Computed values

DFT-r2SCAN run on LaRhS3 (space group Cmcm), temperature: 300 finished: ratio of largest to smallest principal lattice thermal conductivity at 300 K from the phonon Boltzmann equation at the r²SCAN level = 2.01, fractional contribution of intermode tunnelling to κph at T = 300 K from the phonon Boltzmann equation in r2SCAN = 1 %, relative weight of four-phonon processes in the scattering of heat-conducting phonons at 300 K (r2SCAN Boltzmann transport) = 5 %